Calculated properties

Q: What does HSE06 on r²SCAN geometries give for an In atom (bonded to 6 O; 2.90 Å from the defect) at interstitial H (charge -1; as a hydroxyl; nearest metals In at 2.4 Å, In at 2.6 Å, In at 2.6 Å, In at 2.9 Å and In at 2.9 Å) in non-crystalline In2O3 (remark: such values missed their lab check, which had only other elements; a learned potential made the glass; it may ionize in a larger cell; metals trap two of the electrons, and in HSE06 such forms are almost never as stable as charge +1; includes a lasting rearrangement of the glass)?
A: The QCC C_Q for In-115 is 289 MHz.

Task: estimate the HSE06 on r²SCAN geometries result for an In atom (bonded to 6 O at 2.11 to 2.33 Å) in non-crystalline In-Zn oxide of metal composition In:Zn = 2:1 (quenched sample no. 4, free of defects) (remark: such values missed their lab check, which had only other elements; a learned potential made the glass).
Answer: QCC C_Q for In-115 87 MHz

Task: estimate the r²SCAN result for an In atom (bonded to 6 O; 3.64 Å from the defect) at an O vacancy with one H 2.6 Å away (charge -1; as H on metal; the missing O was bonded to 3 In and 1 Ga; the metals nearest to the vacant site are In at 1.7 Å, Ga at 2.2 Å, In at 2.2 Å, Ga at 2.5 Å and Ga at 3.5 Å) in non-crystalline In-Ga oxide of metal composition In:Ga = 2:1 (remark: such values missed their lab check, which had only other elements; a learned potential made the glass; metals trap two of the electrons, and in HSE06 such forms are almost never as stable as charge +1).
Answer: QCC C_Q for In-115 -79 MHz and quadrupole asymmetry parameter η 0.73

Q: What does r²SCAN give for an In atom (bonded to 5 O; to 6 O without the defect; 2.74 Å from the defect) at an O vacancy with one H 2.5 Å away (charge -1; as H on metal; the missing O was bonded to 4 In; the metals nearest to the vacant site are In at 1.9 Å, In at 2.0 Å, In at 2.5 Å, In at 2.7 Å and Ga at 3.6 Å) in InGaZnO4 in a low-density amorphous state at 5.53 g/cm³ (remark: such values missed their lab check, which had only other elements; a learned potential made the glass; metals trap two of the electrons, and in HSE06 such forms are almost never as stable as charge +1; includes a lasting rearrangement of the glass)?
A: The QCC C_Q for In-115 is 223 MHz and the quadrupole asymmetry parameter η is 0.58.

Q: What does HSE06 on r²SCAN geometries give for an In atom (bonded to 5 O and 1 H; to 6 O without the defect; 2.04 Å from the defect) at an O vacancy holding one H (charge +1; as H on metal; the missing O was bonded to 4 In; nearest metals In at 2.0 Å, In at 2.0 Å, In at 2.3 Å, In at 3.6 Å and In at 3.6 Å) in a-InGaZnO (In:Ga:Zn = 5:1:3) (remark: such values missed their lab check, which had only other elements; a learned potential made the glass)?
A: The QCC C_Q for In-115 is -182 MHz.

Task: estimate the r²SCAN result for an In atom (bonded to 6 O; 3.73 Å from the defect) at an O vacancy (charge 0; the missing O was bonded to 2 In and 2 Ga; nearest metals Ga at 1.7 Å, In at 1.9 Å, Ga at 2.6 Å, In at 2.7 Å and Ga at 3.6 Å) in a-InGaZnO (In:Ga:Zn = 2:3:1) (remark: such values missed their lab check, which had only other elements; a learned potential made the glass).
Answer: QCC C_Q for In-115 -265 MHz and quadrupole asymmetry parameter η 0.89

Task: estimate the LAK on r²SCAN geometries result for an In atom (bonded to 5 O; 2.20 Å from the defect) at an O vacancy (charge +2; the missing O was bonded to 2 In and 2 Zn; nearest metals In at 2.2 Å, Zn at 2.2 Å, In at 2.4 Å, Zn at 2.5 Å and Zn at 3.2 Å) in non-crystalline In-Zn oxide of metal composition In:Zn = 1:5 (remark: such values missed their lab check, which had only other elements; a learned potential made the glass; the structure isn't a minimum in HSE06; the sign means little, as η is near 1).
Answer: QCC C_Q for In-115 -217 MHz

Task: estimate the r²SCAN result for an In atom (with a share of the trapped electrons; neighbours O at 2.05, 2.19 and 2.27 Å; nearest metal In at 2.91 Å; 1.8 Å from the defect) at an O vacancy with one H 2.5 Å away (charge -1; as H on metal; the missing O was bonded to 2 In, 1 Ga and 1 Zn; the metals nearest to the vacant site are In at 1.8 Å, In at 1.9 Å, Ga at 2.3 Å, Zn at 2.5 Å and Zn at 3.7 Å) in a-InGaZnO (In:Ga:Zn = 1:3:2) (remark: such values missed their lab check, which had only other elements; a learned potential made the glass; metals trap two of the electrons, and in HSE06 such forms are almost never as stable as charge +1).
Answer: QCC C_Q for In-115 -364 MHz and quadrupole asymmetry parameter η 0.69

Q: What does r²SCAN give for an In atom (bonded to 6 O at 2.10 to 2.47 Å) in non-crystalline In-Ga oxide of metal composition In:Ga = 1:2 (quenched sample no. 5, free of defects) (remark: such values missed their lab check, which had only other elements; a learned potential made the glass)?
A: The QCC C_Q for In-115 is -228 MHz and the quadrupole asymmetry parameter η is 0.17.

Task: estimate the r²SCAN result for an In atom (bonded to 6 O; 2.76 Å from the defect) at interstitial H (charge +1; as a hydroxyl; nearest metals Ga at 2.2 Å, Zn at 2.4 Å, Ga at 2.7 Å, In at 2.8 Å and In at 2.9 Å) in a-InGaZnO (In:Ga:Zn = 1:4:1) (remark: such values missed their lab check, which had only other elements; a learned potential made the glass).
Answer: QCC C_Q for In-115 127 MHz and quadrupole asymmetry parameter η 0.49

Q: What does r²SCAN give for an In atom (bonded to 6 O; 2.77 Å from the defect) at interstitial H (charge -1; as a hydroxyl; nearest metals Ga at 2.3 Å, In at 2.6 Å, In at 2.8 Å, Ga at 3.0 Å and In at 3.3 Å) in non-crystalline In-Ga oxide of metal composition In:Ga = 3:1 (remark: such values missed their lab check, which had only other elements; a learned potential made the glass; the structure isn't a minimum in HSE06; it may ionize in a larger cell; metals trap two of the electrons, and in HSE06 such forms are almost never as stable as charge +1; includes a lasting rearrangement of the glass)?
A: The QCC C_Q for In-115 is -186 MHz and the quadrupole asymmetry parameter η is 0.19.

Task: estimate the r²SCAN result for an In atom (bonded to 6 O; to 5 O without the defect; 2.49 Å from the defect) at interstitial H (charge +1; as a hydroxyl; nearest metals In at 2.5 Å, In at 2.5 Å, In at 2.6 Å, In at 2.7 Å and In at 3.5 Å) in non-crystalline In-Zn oxide of metal composition In:Zn = 1:2 (remark: such values missed their lab check, which had only other elements; a learned potential made the glass; includes a lasting rearrangement of the glass).
Answer: QCC C_Q for In-115 -184 MHz and quadrupole asymmetry parameter η 0.88

Task: estimate the LAK on r²SCAN geometries result for an In atom (neighbours O at 2.07, 2.12, 2.12 and 2.19 Å; H at 1.77 Å; nearest metal Zn at 2.86 Å; 1.77 Å from the defect) at interstitial H (charge -1; as H on metal; nearest metals In at 1.8 Å, Zn at 2.4 Å, Zn at 2.5 Å, In at 2.8 Å and Zn at 3.0 Å) in a-InGaZnO (In:Ga:Zn = 2:1:3) (remark: such values missed their lab check, which had only other elements; a learned potential made the glass; usually not the lowest form at this charge).
Answer: QCC C_Q for In-115 -370 MHz and quadrupole asymmetry parameter η 0.67

Task: estimate the r²SCAN result for an In atom (bonded to 6 O; to 5 O without the defect; 3.25 Å from the defect) at interstitial H (charge -1; as a hydroxyl; nearest metals Zn at 2.4 Å, In at 2.6 Å, In at 2.9 Å, In at 3.0 Å and In at 3.0 Å) in non-crystalline In-Zn oxide of metal composition In:Zn = 5:1 (remark: such values missed their lab check, which had only other elements; a learned potential made the glass; the structure isn't a minimum in HSE06; it may ionize in a larger cell; metals trap two of the electrons, and in HSE06 such forms are almost never as stable as charge +1; includes a lasting rearrangement of the glass).
Answer: QCC C_Q for In-115 176 MHz and quadrupole asymmetry parameter η 0.62

Task: estimate the HSE06 on r²SCAN geometries result for an In atom (bonded to 5 O; to 6 O without the defect; 3.90 Å from the defect) at interstitial H (charge -1; as a hydroxyl; nearest metals In at 2.5 Å, In at 2.7 Å, In at 2.8 Å, Ga at 2.8 Å and Ga at 2.9 Å) in amorphous In-Ga-Zn oxide (In:Ga:Zn = 10:1:1) (remark: such values missed their lab check, which had only other elements; a learned potential made the glass; it may ionize in a larger cell; metals trap two of the electrons, and in HSE06 such forms are almost never as stable as charge +1).
Answer: QCC C_Q for In-115 -325 MHz

Q: What does r²SCAN give for an In atom (bonded to 5 O; 2.42 Å from the defect) at an O vacancy with one H 3.5 Å away (charge -1; as H on metal; the missing O was bonded to 1 In, 1 Ga and 1 Zn; the metals nearest to the vacant site are Zn at 1.7 Å, In at 1.9 Å, In at 2.4 Å, Zn at 3.3 Å and In at 3.4 Å) in amorphous In-Ga-Zn oxide (In:Ga:Zn = 2:1:2) (remark: such values missed their lab check, which had only other elements; a learned potential made the glass; it may ionize in a larger cell; metals trap two of the electrons, and in HSE06 such forms are almost never as stable as charge +1)?
A: The QCC C_Q for In-115 is 259 MHz and the quadrupole asymmetry parameter η is 0.72.